HSE predicts that a (112̄0)-oriented surface of rhombohedral ordered Hg₀.₂Zn₀.₈Se₀.₄Te₀.₆ (space group R3m, rhombohedral) (film 4.2 angstroms in thickness) has an ionisation energy of 6.00 eV.

HSE gives orthorhombic ordered Sr₂Si₀.₅Ge₀.₅O₄ (space group Cmmm, orthorhombic) (remark: doubtful) a reciprocal of the direction-averaged inverse hole effective mass of 1.402 m_e.

HSE predicts that a (0001) surface slab of ZrSc₃ (thickness ≈ 8 Å, Lu substituted for the outermost Sc) has a density of states N(E) averaged over approximately EF ± 0.2 eV of 1.014 states/eV per atom.

rVV10 predicts that a 2D form of orthorhombic YFBr₂ (space group Immm, orthorhombic) (layer count 1) has an electron affinity χ of 3.86 eV.

TM gives a neutral vacancy on the silicon sublattice (V_Si) (next to 3 Ge, 3 Mo, 2 Si and 2 Ta) in monoclinic Mo₃TaGe₄Si₄ (space group Pm, monoclinic) (24-atom cell, μi = μi(pure element)) (remark: doubtful: it includes the strain energy of another functional's geometry) an energy of formation of 4.44 eV.

mBEEF gives a 2D form of monoclinic BiSb₅SeTe₈ (space group Cm, monoclinic) (layer count 1) (remark: doubtful) an electron affinity χ of 4.47 eV.

r²SCAN gives the (11-20) surface of AgAuPdSn (space group P3m1) (4.6 Å film) a surface energy per unit area of 0.79 J/m2.

r²SCAN predicts that orthorhombic Pt₅Fe₂Ge (space group Pbam, orthorhombic) has a density of states N(E) averaged over approximately EF ± 0.4 eV of 0.730 states/eV per atom and a largest local spin magnetic moment μ_spin of 3.353 μB.